Simulation summary

r2SCAN+U run on Rb3FeF6 in Fm-3m finished: enthalpy of formation = -2.90 eV/atom
r²SCAN run on CaCuSi in P6_3/mmc finished: enthalpy of formation = -0.42 eV/atom
r2SCAN+rVV10 run on Cs2SrU3S8 in R3m finished: enthalpy of formation = -1.84 eV/atom
r2SCAN+rVV10 run on AgPdSbSe3 in P2_12_12_1 finished: enthalpy of formation = -0.27 eV/atom